With B3LYP-D4/C-PCM with no outer waters, we obtain for the aqueous species CrCl2(OH)3(H2O)²⁻ (octahedral, quartet) a shortest Cr–Cl bond length of 2.472 Å, a d_max(Cr–Cl) of 2.513 Å, a d_min(Cr–OH) of 1.925 Å, a maximum Cr–OH bond distance of 1.937 Å and a Cr–OH2 bond length of 2.202 Å.